DFT results

| formula | space group | theory | result |
|---|---|---|---|
| CoFeN2 | R3m, No. 160 | r²SCAN | maximum spin moment within an atomic sphere 2.68 Bohr magnetons |
| Cs4Ag3F10 | I4/mmm | r²SCAN | Cs 5p orbital occupancy per atom 5.9; DOS-weighted average of E − EF over occupied Cs 5p states -6.54 eV; Ag 4d orbital occupancy per atom 9.4; DOS-weighted average of E − EF over occupied Ag 4d states -2.79 eV; F 2p orbital occupancy per atom 5.7; DOS-weighted average of E − EF over occupied F 2p states -3.28 eV |